compound & symmetry & theory & remark & S-wave velocity of the polycrystalline material [km s⁻¹] & θ$_D$^el [K] \\
\hline
RhPd4Ni4 & I4/mmm & r2SCAN & - & 2.619 & 371.2 \\
CsLiTeBr$_2$Cl$_4$ & C2, No. 5 & SevenNet-l3i5+D3(BJ) (machine-learned potential) & - & 1.115 & 115.5 \\
Fe$_4$Pd$_4$Ni & I4/mmm, No. 139 & PBEsol & - & 2.283 & 327.0 \\
Hf$_{10}$Zn$_4$AlGa & Cmmm, No. 65 & PET-MAD-S 1.6 (machine-learned potential) & - & 1.961 & 245.6 \\
Cu$_3$TaNbO$_8$ & P1, No. 1 & HSE06 & not the ground state & 2.991 & 438.1 \\
Sc$_2$Hf$_5$ZrN$_8$ & I4/mmm, No. 139 & PET-OMat-S (machine-learned potential) & - & 3.841 & 558.9 \\
La4Zn4AlIn3 & Pm & r2SCAN & - & 2.402 & 271.1 \\
Y$_6$Ni$_2$Li$_3$CuAl$_6$ & P-6, No. 174 & PET-OMat-S (machine-learned potential) & - & 2.663 & 326.6 \\
Fe$_3$As & P6$_3$/mmc, No. 194 & PBEsol & - & 2.163 & 322.5 \\
Y2CoRh3B4C2 & C222 & SevenNet-0 (machine-learned potential) & - & 2.244 & 330.4 \\
Cd$_2$Ga$_8$Sb$_8$TeS & Pm, No. 6 & PET-OMAD-S (machine-learned potential) & - & 2.061 & 223.6 \\
IrRu$_3$O$_8$ & R-3, No. 148 & MACE-MPA-0 (machine-learned potential) & - & 3.683 & 568.1 \\
Cd3ZnTe4 & Pmc21 & PBEsol & - & 1.632 & 170.9 \\
W$_3$TaMo$_2$Al$_2$ & Pmm2, No. 25 & EAM (force field) & - & 2.934 & 381.2 \\
MgZnHg$_2$STe$_3$ & Amm2, No. 38 & PET-MAD-S 1.6 (machine-learned potential) & - & 1.559 & 166.4 \\
ordered CoSi$_{1.5}$Ge$_{0.5}$ & Pn-3m, No. 224 & PET-OMat-S (machine-learned potential) & - & 3.353 & 469.8 \\